[DFT-r2SCAN] a-InGaZnO4 (cooling rate 270 K/ps), O atom (bonded to 2 In and 2 Ga; 3.09 Å from the defect) at an O vacancy holding two H (charge +2; as one H on metal and a hydroxyl; the missing O was bonded to 2 In and 1 Ga; nearest metals Ga at 1.8 Å, In at 2.4 Å, Zn at 2.9 Å, In at 3.0 Å and In at 3.7 Å) (remark: such values missed their lab check; a learned potential made the glass): C_Q(¹⁷O) = 3.63 MHz, asymmetry ηQ of the quadrupole coupling tensor = 0.39